Simulation summary

bare TiN(100) surface, reaction [C4H7O2]* + Ru(EtCp)2 → EtCp* + [C4H7O2]Ru(EtCp)* (Ru(EtCp)2 = bis(ethylcyclopentadienyl)ruthenium) at a full inhibitor layer of butanoic acid (bound by nPrCOOH → C4H7O2* + ½ H2; 5.6 per nm²), supercell area of 1.78 nm²
functional: optB88-vdW//r2SCAN+rVV10
remark: not checked against measurements; from a constrained structure, not a true saddle
ETS relative to the separated reactants: 7.35 eV
activation barrier relative to the adsorbed state: 8.15 eV

amorphous Si3N4 with 4.3 NH2 and 4.3 NH per 100 Å² of surface, reaction N-H* + Ru(EtCp)2 → N-Ru(EtCp)* + EtCpH (Ru(EtCp)2 = bis(ethylcyclopentadienyl)ruthenium) at a full inhibitor layer of octylphosphonic acid (bound by OctPO3H2 + NH2* → PC8H18O3* + NH3; 4.3 per nm²), less one molecule per cell,, supercell area of 1.16 nm²
functional: r2SCAN+rVV10
remark: not checked against measurements; from a constrained structure, not a true saddle; its edge-sharing tetrahedra may be unusually reactive; one patch of a glass that a learned potential made; the reference layer relaxed to a lower form; the slab has a lower form
ETS relative to the separated reactants: 6.24 eV
activation barrier relative to the adsorbed state: 6.84 eV
ΔETS = ETS(with inhibitor) − ETS(without inhibitor), best site on each surface: 4.62 eV

bare Ru(0001) as against amorphous Ta2O5 with 4.7 × 10¹⁴ OH/cm², initial uptake of (1-ethyl-1,4-cyclohexadiene)(ethylbenzene)ruthenium with no inhibitor, precursor pressure of 10 Pa
functional: transition-state theory on r2SCAN+rVV10 (no better than guessing on published processes)
remark: this method missed its lab check on sticking probabilities; first steps on ideal surfaces, not a film's selectivity; one patch of a glass that a learned potential made; the limits are for a further step that takes 1 s or no time; the slab has a lower form; this approach missed its lab check on selectivity; uptake on Ru(0001) may be too high; uptake on Ta2O5 is rough
upper bound on log10 of the uptake-rate ratio, Ru(0001) to Ta2O5, at 150 °C: 9.6
upper bound on log10 of the uptake-rate ratio, Ru(0001) to Ta2O5, at 250 °C: 8.7
upper bound on log10 of the uptake-rate ratio, Ru(0001) to Ta2O5, at 350 °C: 8.1

clean cobalt (0001) surface, reaction RuCpEt(CO)2 → Ru(C5H5)Et(CO)* + CO* (RuCpEt(CO)2 = dicarbonyl(cyclopentadienyl)(ethyl)ruthenium), supercell area of 0.84 nm²
functional: RPBE//r2SCAN+rVV10
remark: not checked against measurements
adsorbed-product state energy with respect to the isolated reactants (with annealing of the surface): -0.20 eV

clean tungsten (110) surface, reaction HfCp2Cl2 → C10H9Cl2Hf* + H* (by C-H scission; HfCp2Cl2 = dichlorobis(cyclopentadienyl)hafnium) at a full inhibitor layer of butanethiol (bound by BuSH → C4H9S* + ½ H2; 6.1 per nm²), less one molecule per cell,, supercell area of 1.48 nm²
functional: r2SCAN+rVV10
remark: not checked against measurements; the inhibitors move aside, over an unknown barrier; the reference layer relaxed to a lower form
ETS relative to the separated reactants: 1.94 eV
activation barrier relative to the adsorbed state: 2.57 eV
ΔETS = ETS(with inhibitor) − ETS(without inhibitor), best site on each surface: 4.27 eV
adsorbed-product state energy with respect to the isolated reactants: 0.99 eV

non-crystalline SiO2 with 4.1 surface OH groups per square nanometer, MoO2Cl2 adsorbed on a full inhibitor layer of phenol (bound by phenol + OH* → C6H5O* + H2O; 4.1 per nm²), supercell area of 1.45 nm²
functional: HSE06-D3(BJ)//r2SCAN+rVV10
remark: not checked against measurements; one patch of a glass that a learned potential made; the slab has a lower form
adsorption energy of the intact molecule, negative when bound: -0.62 eV

hydroxylated m-ZrO2(-111) with 4.5 bridging OH/nm², reaction Ru(acac)2(CO)2 → RuC12H14O6* (in which its C bonds to the surface's O; Ru(acac)2(CO)2 = bis(acetylacetonato)dicarbonylruthenium), supercell area of 1.33 nm²
functional: optB88-vdW//r2SCAN+rVV10
remark: r2SCAN+rVV10 missed its lab check on barriers; the saddle may be that of another motion
ETS relative to the separated reactants: 0.75 eV

a-Si3N4 with 4.3×10¹⁴ cm⁻² NH2 and 4.3×10¹⁴ cm⁻² NH versus a-SiO2 with 4.1×10¹⁴ cm⁻² OH, initial uptake of bis(acetylacetonato)dicarbonylruthenium with no inhibitor, precursor pressure of 10 Pa
functional: transition-state theory on ωB97M-V//r2SCAN+rVV10 (no better than guessing on published processes)
remark: r2SCAN+rVV10 missed its lab check on sticking probabilities; first steps on ideal surfaces, not a film's selectivity; one patch of a glass that a learned potential made; the slab has a lower form; this approach missed its lab check on selectivity; uptake on Si3N4 may be too low; uptake on SiO2 is rough
log10 of the Si3N4/SiO2 uptake rate ratio at 350 °C: -0.4

clean ruthenium (0001) surface, reaction Ru(tmm)(CO)3 → C7H5O3Ru* + H* (by C-H scission; Ru(tmm)(CO)3 = tricarbonyl(trimethylenemethane)ruthenium) at a full inhibitor layer of benzenethiol (bound by PhSH → C6H5S* + ½ H2; 1.9 per nm²), 1.57 nm² surface unit cell, gas-phase pressure of 10 Pa
functional: transition-state theory on optB88-vdW//r2SCAN+rVV10
remark: not checked against measurements; assumes that the H is carried off; the inhibitors move aside, over an unknown barrier; the top may be a constrained point on the way into the layer; with estimated vibrations
log10(r_net / s⁻¹) per site at 150 °C, competing reactions neglected: -8.0
log10(r_net / s⁻¹) per site at 250 °C, competing reactions neglected: -6.7
log10(r_net / s⁻¹) per site at 350 °C, competing reactions neglected: -5.8

amorphous Al2O3 with 7.2 OH per nm², reaction C8H11O3Si* + H2 → C8H12O3Si + H* at a full inhibitor layer of trimethoxy(phenyl)silane (bound by SiPh(OMe)3 + H* → SiC8H11O2* + CH4O; 1.8 per nm²), 1.11 nm² cell, gas at 10 Pa
functional: transition-state theory on optB88-vdW//r2SCAN+rVV10
remark: r2SCAN+rVV10 missed its lab check on layers' densities and losses; crowded by its periodic images; one patch of a glass that a learned potential made; other bonds change too; the slab has a lower form; with estimated vibrations
log10(k_rev/s⁻¹) at 250 °C: 9.9

Ge(100)-(2×1) with two H per dimer, one on each dimer atom, reaction Ge-H* + HfCl4 → Ge-HfCl3* + HCl, supercell area of 1.28 nm²
functional: HSE06-D3(BJ)//r2SCAN+rVV10
remark: not checked against measurements
adsorbed-product state energy with respect to the isolated reactants: 0.44 eV
ΔE_rxn (separated reactants → separated products): 0.86 eV
by-product desorption energy: 0.42 eV

amorphous MoO3 with 4.1 OH per nm² (a model of molybdenum's native oxide), reaction O-[C6H11]* + Hf(NMe2)4 → O-Hf(NMe2)3* + [C6H11]NMe2 (Hf(NMe2)4 = tetrakis(dimethylamido)hafnium) at a full inhibitor layer of 3-hexyne (bound by hexyne + H* → C6H11*; 2.7 per nm²), 1.46 nm² cell, gas at 10 Pa
functional: transition-state theory on rev-vdW-DF2//r2SCAN+rVV10
remark: not checked against measurements; a higher saddle may lie on the way; a structure isn't fully relaxed; from a constrained structure, not a true saddle; its electronic state is in doubt; one patch of a glass that a learned potential made; other bonds change too; the true top may be higher; with estimated vibrations
log10(r_net / s⁻¹) per site at 150 °C, competing reactions neglected: 4.1
log10(r_net / s⁻¹) per site at 250 °C, competing reactions neglected: 4.1

(0001) facet of wurtzite-type ZnO bearing 5.6 bridging hydroxyl (OH) groups per square nanometer, reaction O-[C3H9Si]* + Ru(EtCp)2 → O-Ru(EtCp)* + [C3H9Si]EtCp (Ru(EtCp)2 = bis(ethylcyclopentadienyl)ruthenium) at a full inhibitor layer of (dimethylamino)trimethylsilane (bound by SiMe3(NMe2) + H* → SiC3H9* + C2H7N; 2.8 per nm²), less one molecule per cell,, 1.44 nm² surface unit cell, gas-phase pressure of 10 Pa
functional: transition-state theory on rev-vdW-DF2//r2SCAN+rVV10
remark: not checked against measurements; from a constrained structure, not a true saddle; the polar slab has an unscreened field; with estimated vibrations
common logarithm of the forward reaction rate coefficient (per second, from the adsorbed state) at 250 °C: -33.4

amorphous Ta2O5 with 4.7 OH per nm², carrying the product of O-H* + Ru(dmpd)2 → O-Ru(dmpd)* + Hdmpd, reaction Ru(dmpd)* + H2 → RuH* + Hdmpd, 1.27 nm² cell
functional: optB88-vdW//r2SCAN+rVV10
remark: not checked against measurements; one patch of a glass that a learned potential made; the precursor's own reaction is doubtful; the reference surface relaxed to a lower form; the slab has a lower form
adsorbed-product state energy with respect to the isolated reactants: -0.18 eV
ΔE_rxn (separated reactants → separated products): 2.94 eV
E(separated products) − E(separated reactants), with the surface annealed: 2.40 eV
by-product desorption energy: 3.12 eV

hydroxylated hexagonal La2O3(0001) (10.0 OH/nm²), reaction Ru(tmm)(CO)3 → Ru(tmm)(CO)2* + CO (Ru(tmm)(CO)3 = tricarbonyl(trimethylenemethane)ruthenium) at a full inhibitor layer of aniline (bound by aniline + OH* → C6H6N* + H2O; 3.3 per nm²), less one molecule per cell,, 1.20 nm² surface unit cell, gas-phase pressure of 10 Pa
functional: transition-state theory on optB88-vdW//r2SCAN+rVV10
remark: not checked against measurements; the slab has a lower form; the surface has many forms, and lower ones may exist; with estimated vibrations
common logarithm of the forward reaction rate coefficient (per second, from the adsorbed state) at 250 °C: -5.3

clean copper (111) surface, HfCl4 adsorbed on a full inhibitor layer of pyridine (bound by pyridine → C5H4N* + ½ H2; 4.7 per nm²), less one molecule per cell,, supercell area of 1.48 nm²
functional: transition-state theory on rev-vdW-DF2//r2SCAN+rVV10
remark: not checked against measurements; it binds more strongly between the inhibitors; rates may be too high at low temperature; with estimated vibrations
log10 of the rate coefficient for molecular desorption in s⁻¹ at 150 °C: 10.4
log10 of the rate coefficient for molecular desorption in s⁻¹ at 250 °C: 11.6
log10 of the rate coefficient for molecular desorption in s⁻¹ at 350 °C: 12.4

clean amorphous HfO2, reaction Ru(dmbd)(CO)3 → Ru(dmbd)(CO)2* + CO (Ru(dmbd)(CO)3 = tricarbonyl(2,3-dimethylbutadiene)ruthenium), supercell area of 1.19 nm²
functional: r2SCAN+rVV10
remark: one patch of a glass that a learned potential made
d(Ru–O) of the new bond in the product: 2.15 Å

bare TiN(100) compared with a-Si3N4 terminated by 4.3 NH2 and 4.3 NH groups per nm², initial uptake of (cyclopentadienyl)tris(dimethylamido)zirconium with no inhibitor, precursor pressure of 10 Pa
functional: transition-state theory on rev-vdW-DF2//r2SCAN+rVV10 (no better than guessing on published processes)
remark: this method missed its lab check on sticking probabilities; first steps on ideal surfaces, not a film's selectivity; one patch of a glass that a learned potential made; the limits are for a further step that takes 1 s or no time; the slab has a lower form; this approach missed its lab check on selectivity; uptake on TiN(100) may be too high
lower end of the estimated range of log10 of the TiN(100) versus Si3N4 uptake-rate ratio at 350 °C: 1.3
upper bound on log10(r_TiN(100)/r_Si3N4) at 350 °C: 2.3

bare TiC(100) surface, reaction Hf(NMe2)4 → C8H23HfN4* + H* (by C-H scission; Hf(NMe2)4 = tetrakis(dimethylamido)hafnium) at a full inhibitor layer of butanethiol (bound by BuSH → C4H9S* + H*; 2.5 per nm²), less one molecule per cell,, 1.21 nm² surface unit cell, gas-phase pressure of 10 Pa
functional: transition-state theory on r2SCAN+rVV10
remark: not checked against measurements; crowded by its periodic images; with estimated vibrations
lg(A/s⁻¹) for the forward reaction of the adsorbed reactant, T = 250 °C: 13.1
common logarithm of the forward reaction rate coefficient (per second, from the adsorbed state) at 250 °C: -8.2

wz-CoO(0001) with 5.7 bridging OH nm⁻², as a model of the native oxide on cobalt, reaction O-H* + MoO2Cl2 → O-MoO2Cl* + HCl at a full inhibitor layer of 3-hexyne (bound by hexyne + H* → C6H11*; 2.8 per nm²), less one molecule per cell,, 1.40 nm² surface unit cell, gas-phase pressure of 10 Pa
functional: transition-state theory on r2SCAN+rVV10
remark: not checked against measurements; other bonds change too; with estimated vibrations
log10(r_net / s⁻¹) per site at 250 °C, competing reactions neglected: 4.2
log10(r_net / s⁻¹) per site at 400 °C, competing reactions neglected: 4.2
log10(r_net / s⁻¹) per site at 550 °C, competing reactions neglected: 4.1

amorphous TiO2 with 4.1 OH per nm², carrying the product of Ru(acac)2(CO)2 → Ru(acac)2(CO)* + CO, H2 adsorbed, 1.46 nm² surface unit cell, gas-phase pressure of 10 Pa
functional: transition-state theory on rev-vdW-DF2//r2SCAN+rVV10
remark: not checked against measurements; one patch of a glass that a learned potential made
log₁₀ of the equilibrium fractional surface coverage of the undissociated molecule at 250 °C, reactions excluded: -8.2

θ-TaN(0001) with 1 ML NH on the next-layer N sites, reaction N-H* + Hf(NMe2)4 → N-Hf(NMe2)3* + HNMe2 (Hf(NMe2)4 = tetrakis(dimethylamido)hafnium), supercell area of 0.89 nm²
functional: optB88-vdW//r2SCAN+rVV10
remark: r2SCAN+rVV10 missed its lab check on barriers; crowded by its periodic images; its electronic state is in doubt
ETS relative to the separated reactants: -0.12 eV

bare WC(0001), ending in W versus amorphous Si3N4 with 4.3 NH2 and 4.3 NH per nm², initial uptake of MoF6 with no inhibitor, precursor at 10 Pa
functional: transition-state theory on r2SCAN+rVV10 (no better than guessing on published processes)
remark: this method missed its lab check on sticking probabilities; first steps on ideal surfaces, not a film's selectivity; one patch of a glass that a learned potential made; the slab has a lower form; this approach missed its lab check on selectivity; uptake on WC(0001) may be too high
lg of the uptake rate on WC(0001) relative to that on Si3N4, at 250 °C: 0.2
lg of the uptake rate on WC(0001) relative to that on Si3N4, at 400 °C: 1.0
lg of the uptake rate on WC(0001) relative to that on Si3N4, at 550 °C: 1.7

Si(100)-(2×1) surface with one NH2 and one H per dimer and all NH2 groups aligned on one side of the row, reaction MoCl5 → MoCl5* (in which the surface's Si-Si bond parts), supercell area of 1.18 nm²
functional: r2SCAN+rVV10
remark: other bonds change too
d(Cl–Si) of the new bond in the product: 2.11 Å

disordered RuO2 layer on Ru(0001), with 3.8 OH per nm² (a model of ruthenium's native oxide), tricarbonyl(trimethylenemethane)ruthenium adsorbed on a full inhibitor layer of butylphosphonic acid (bound by BuPO3H2 + OH* → PC4H10O3* + H2O; 3.8 per nm²), less one molecule per cell,, supercell area of 1.57 nm²
functional: transition-state theory on rev-vdW-DF2//r2SCAN+rVV10
remark: not checked against measurements; its electronic state is in doubt; one patch of a glass that a learned potential made; the reference layer relaxed to a lower form; with estimated vibrations
log10 of the rate coefficient for molecular desorption in s⁻¹ at 150 °C: 12.8

bare Pt(111) as against amorphous SiO2 with 4.1 × 10¹⁴ OH/cm², initial uptake of bis(2,4-dimethylpentadienyl)ruthenium with no inhibitor, precursor pressure of 10 Pa
functional: transition-state theory on r2SCAN+rVV10 (no better than guessing on published processes)
remark: this method missed its lab check on sticking probabilities; first steps on ideal surfaces, not a film's selectivity; one patch of a glass that a learned potential made; the slab has a lower form; this approach missed its lab check on selectivity; uptake on Pt(111) may be too high; uptake on SiO2 is rough
log10[uptake rate on Pt(111) / uptake rate on SiO2] at 150 °C: 9.6
log10[uptake rate on Pt(111) / uptake rate on SiO2] at 250 °C: 7.8
log10[uptake rate on Pt(111) / uptake rate on SiO2] at 350 °C: 7.3

clean molybdenum (110) surface, reaction C2H5O* → C2H4 + OH* at a full inhibitor layer of ethanol (bound by EtOH → C2H5O* + ½ H2; 5.9 per nm²), supercell area of 1.54 nm²
functional: r2SCAN+rVV10
remark: this method missed its lab check on layers' densities and losses; the reference surface relaxed to a lower form
kinetic barrier: 1.03 eV
largest step barrier relative to a minimum on the path: 1.81 eV
reaction energy before product desorption: 0.79 eV
ΔE_rxn (separated products): 1.28 eV
by-product desorption energy: 0.49 eV

clean β-Mo2N-type tetragonal W2N(001), HfCl4 adsorbed on a full inhibitor layer of (dimethylamino)trimethylsilane (bound by SiMe3(NMe2) → SiC5H14N* + ½ H2; 2.0 per nm²), supercell area of 1.46 nm²
functional: transition-state theory on r2SCAN+rVV10
remark: not checked against measurements; its electronic state is in doubt; the slab has a lower form; with estimated vibrations
base-10 logarithm of the Arrhenius A factor for non-dissociative desorption in s⁻¹ at 250 °C: 18.6

bare TiSi2(001) in the C54 phase, reaction C3H9Si* → CH3* + C2H6Si* at a full inhibitor layer of (dimethylamino)trimethylsilane (bound by SiMe3(NMe2) → SiC3H9* + C2H6N*; 1.3 per nm²), supercell area of 1.57 nm²
functional: transition-state theory on r2SCAN+rVV10
remark: this method missed its lab check on layers' densities and losses; the products may lie far above their lowest places; the slab has a lower form; with estimated vibrations
log10(k_rev/s⁻¹) at 250 °C: 9.0

amorphous InGaZnO4 with 6.9 OH per nm², reaction O-H* + Hf(NEtMe)4 → O-Hf(NEtMe)3* + HNEtMe (Hf(NEtMe)4 = tetrakis(ethylmethylamido)hafnium), 2.33 nm² cell
functional: HSE06-D3(BJ)//r2SCAN+rVV10
remark: r2SCAN+rVV10 missed its lab check on barriers; one patch of a glass that a learned potential made; other bonds change too; the slab has a lower form
ETS relative to the separated reactants: -2.45 eV